{"compound": "3C-SiC", "space_group": "F-43m", "system": "Be on Si's site, 3C polytype, charge -1, spin 1/2, about C3v symmetry, nucleus: C with 4 Si at 1.88 to 1.90 Å, 2.95 Å from the atom with the most spin, mean of 3 alike", "method": "r2SCAN on HSE06 geometries", "remark": "in a test radical the isotropic part was over 25% off the all-electron value", "¹³C Fermi contact term a [MHz]": 16.7, "b(¹³C) (where A∥ = a + 2b) [MHz]": 5.14}
{"compound": "carbon", "space_group": "Fd-3m", "system": "Zn_C defect, charge 0, spin 1, about C2v symmetry, nucleus: C with 4 C at 1.54 to 1.55 Å, 2.53 Å from the atom with the most spin, mean of 2 alike", "method": "PBEsol on HSE06 geometries", "¹³C Fermi contact term a [MHz]": 2.34, "b(¹³C) (where A∥ = a + 2b) [MHz]": -0.51, "Voronoi spin population of the atom [electrons]": 0.011}